First-principles data

We ran harmonic transition-state theory on RPBE//rev-vdW-DF2 on the reaction Mo(C2H5)Cp2Cl* → Mo(C2H4)Cp2Cl* + H* on Mo(110) (remark: the barrier may be far too high, as the path may not begin at the reactant's lowest pose; only an estimate, as no saddle converged) and found that its log10 k_fwd (s⁻¹) at 200 °C is 7.7, its log10 k_fwd (s⁻¹) at 300 °C is 8.6 and its log10 k_fwd (s⁻¹) at 400 °C is 9.3.
When oxygen trapped by the iridium vacancy in cubic IrAl [Pm-3m] (O with 4 Al and 1 Ir neighbors, including Ir vacancy formation, chemical potentials from gaseous O2 for O and the pure element for Ir) is calculated with PBEsol on rescaled r2SCAN geometries (remark: not checked against measurements; the real crystal is probably full of vacancies, unlike this ideal one), the E_sol (no ZPE) is -1.17 eV and the zero-point-corrected dissolution energy (zero-point term from r²SCAN) is -1.15 eV.
When the reaction AlMe3 → C3H8Al* + H* (by C-H scission, with the H going to the surface's N; AlMe3 = trimethylaluminium) on TiN(100) (clean surface) (1.16 nm² slab cell, gas phase at 10 Pa) is calculated with transition-state theory on rev-vdW-DF2//r2SCAN+rVV10 (remark: this method missed its lab check on sticking probabilities; with estimated vibrations), the log10 of the forward rate constant from the adsorbed state (s⁻¹) at 250 °C is 0.2.
When the reaction [C8H17O3P]H* + Ru(EtCp)2 → [C8H17O3P]Ru(EtCp)* + EtCpH (Ru(EtCp)2 = bis(ethylcyclopentadienyl)ruthenium) at a full inhibitor layer of octylphosphonic acid (bound by OctPO3H2 + OH* → PC8H18O3* + H2O; 0.7 per nm²) on methyl-terminated amorphous SiO2 with residual OH (2.8 Si-CH3 and 1.4 OH per nm²), a model of SiOCH (simulation cell cross-section 1.45 nm²) is calculated with ωB97M-V//r2SCAN+rVV10 (remark: not checked against measurements; an unconfirmed saddle; one patch of a glass that a learned potential made; the slab may have a lower form), the TS energy relative to separated reactants is 1.54 eV and the transition-state energy relative to the adsorbed state is 2.57 eV.
When the gas-phase DEA reaction CF3OCF3 + e⁻ → CF3OCF2⁻ + F (parent molecule: bis(trifluoromethyl) ether) is calculated with CCSD(T)//ωB97X-D3(BJ) (remark: not checked against measurements), the thermochemical onset at 0 K is 3.14 eV.
When the aqueous conversion of [TiO(C7H3NO4)(H2O)3] (pentagonal bipyramidal, singlet, ligand bound by 2 carboxyl O and 1 ring N) to [Ti(C7H3NO4)(OH)2] (trigonal bipyramidal, singlet, ligand bound by 2 carboxyl O and 1 ring N) (balanced by liquid water; ligand, in any protonation state: dipicolinate) is calculated with LC-ωPBE-D3(BJ)/SMD//B3LYP-D4 with no outer waters (remark: not checked against measurements), the ΔG⦵ at 25 °C is 1.9 kJ/mol.
When the reaction of the HF2⁻ anion with SiH(OH)2–GeH3 (model compound for SiGe) that cleaves the Si–Ge linkage in water (microsolvated by 3 extra waters, 1 mol/L etchant, associative route) is calculated with ωB97M-V/C-PCM//B3LYP-D4 (remark: this method missed its lab check), the Gibbs energy ΔG of the post-reactive complex relative to the reactants at infinite separation (25 °C) is -94.2 kJ/mol.
When C on Si's site next to interstitial N in diamond cubic Si [Fd-3m] (charge +1, Cs symmetry, local vibrational mode: the 5th highest of 5) is calculated with DFT-r2SCAN, the harmonic frequency ω is 556 cm^-1 and the harmonic wavenumber ν̃ with the defect's carbon-12 atom replaced by carbon-13 is 540 cm^-1.